{"compound": "amorphous N57.14Si42.86", "system": "B substitutional on Si (B_Si), mean over sites", "method": "r2SCAN", "remark": "the same calculation in HSE06 failed its lab check in oxides; a learned potential made the glass", "transition level above valence band (0/-1) [eV]": 0.30}
{"compound": "amorphous Ge33.33O66.67 (at.%)", "system": "native O interstitial (O_i), mean over sites", "method": "HSE06", "remark": "this method failed its lab check; a learned potential made the glass", "transition level above valence band (0/-2) [eV]": 3.35, "transition level below conduction band (0/-2) [eV]": 1.87}
{"compound": "amorphous Ta28.57O71.43 (at.%)", "system": "Ti substitutional on Ta (Ti_Ta), mean over sites", "method": "r2SCAN", "remark": "the same calculation in HSE06 failed its lab check; a learned potential made the glass", "transition level above valence band (0/-1) [eV]": 0.34, "transition level above valence band (-1/-2) [eV]": 3.74, "transition level above valence band (-2/-3) [eV]": 3.96, "transition level above valence band (-1/-3) [eV]": 3.85}
{"compound": "amorphous Zr33.33O66.67 (at.%)", "system": "Li interstitial defect (Li_i), mean over sites", "method": "HSE06", "remark": "this method failed its lab check; a learned potential made the glass; the carrier often lies away from the defect", "transition level above valence band (+1/0) [eV]": 4.60, "transition level below conduction band (+1/0) [eV]": 0.61}